Calculated properties

## trigonal Pb₂GeS₃ (P3̄m1, #164), (0001) plane strained biaxially by +2.4%, remaining dimensions unchanged
SevenNet-l3i5 (machine-learned potential) results
strain energy per atom: 10.98 meV atom⁻¹
mean in-plane stress σ_∥ (positive = tensile): 2.833 GPa

## monoclinic SnSi₅Ge₆ (C2, #5), +2% (010) biaxial strain
GFN1-xTB (tight binding) results
strain energy per atom: 6.123 meV atom⁻¹
mean in-plane stress σ_∥ (positive = tensile): 2.022 GPa

## tetragonal CuInSn₂P₄ (I4̄, #82), +2.4% uniaxial deformation along [001]
PET-MAD-S 1.6 (machine-learned potential) results
strain energy per atom: 2.448 meV atom⁻¹
uniaxial stress (+ tensile, − compressive): 1.426 GPa

## SnGeBi₄Te₈, atomically thin sheet, uniaxially strained in-plane by +2%, normal to a shortest lattice vector
PET-OMAD-S (machine-learned potential) results
strain energy per atom: 1.415 meV atom⁻¹
in-plane uniaxial stress (+ tensile, − compressive): 0.971 N/m